Within DFT-r2SCAN, CaCo₂PtO₆ (space group Cmcm, #63) is found to have a heat of formation of -1.55 eV atom⁻¹.
CsBi₂ClF₆ (space group R3̄m, #166) was studied in r2SCAN+rVV10, where its heat of formation equals -2.52 eV atom⁻¹.
Within DFT-r2SCAN, Sr(SH)2 (space group R-3m) is found to have a heat of formation of -0.96 eV atom⁻¹.
Within DFT-r2SCAN, CaIn₇Sn (space group P3m1, #156) is found to have a heat of formation of -0.15 eV atom⁻¹.
Bi₂MgGeO₆ (space group R3, #146) was studied in DFT-r2SCAN, where its heat of formation equals -1.79 eV atom⁻¹.
ordered CdSiSb₀.₄As₁.₆ (space group I4̄, #82) was studied in DFT-r2SCAN, where its heat of formation equals -0.15 eV atom⁻¹.
Hf₂AuSb₃ (space group P4̄m2, #115) was studied in DFT-r2SCAN, where its heat of formation equals -0.47 eV atom⁻¹.
CsAmCl₃ (space group P4/mbm, #127) was studied in r2SCAN+rVV10, where its heat of formation equals -2.47 eV atom⁻¹.
AcBiSb₂O₈ (space group P2, #3) was studied in DFT-r2SCAN, where its heat of formation equals -1.97 eV atom⁻¹.
Within DFT-r2SCAN, Cu2BeSiSe4 (space group I-42m) is found to have a heat of formation of -0.48 eV atom⁻¹.
PdAl₅ (space group I4/mcm, #140) was studied in DFT-r2SCAN, where its heat of formation equals -0.31 eV atom⁻¹.
Na₂ThF₆ (space group Immm, #71) was studied in DFT-r2SCAN, where its heat of formation equals -3.81 eV atom⁻¹.
Within r2SCAN+rVV10, KNa4LiBi2 (space group R-3m) is found to have a heat of formation of -0.48 eV atom⁻¹.
Within DFT-r2SCAN, Li₅(O₂)F₃ (space group P6̄m2, #187) is found to have a heat of formation of -2.48 eV atom⁻¹.
Within r2SCAN+rVV10, MoTeO5 (space group P21) is found to have a heat of formation of -1.64 eV atom⁻¹.
Hf₂CoCuSn₂ (space group P4̄m2, #115) was studied in DFT-r2SCAN, where its heat of formation equals -0.45 eV atom⁻¹.
Within DFT-r2SCAN, KTi₂Ni₃Bi₃ (space group Imm2, #44) is found to have a heat of formation of -0.16 eV atom⁻¹.
Within DFT-r2SCAN, FeCo₂P₆ (space group Pnnm, #58) is found to have a heat of formation of -0.47 eV atom⁻¹.
ScZnGa (space group P6₃mc, #186) was studied in r2SCAN+rVV10, where its heat of formation equals -0.62 eV atom⁻¹.
Within DFT-HSE06, SrCdSn₂O₆ (space group R3, #146) is found to have a heat of formation of -1.84 eV atom⁻¹.
Within r2SCAN+D4, LaIO₄ (space group Pc, #7) is found to have a heat of formation of -1.88 eV atom⁻¹.
La₂CBr (space group R3̄m, #166) was studied in DFT-r2SCAN, where its heat of formation equals -1.11 eV atom⁻¹.
Within DFT-r2SCAN, HfZrS (space group P3̄m1, #164) is found to have a heat of formation of -1.20 eV atom⁻¹.
Within r2SCAN+U, Rb2LiCoF6 (space group P-3m1) is found to have a heat of formation of -2.77 eV atom⁻¹.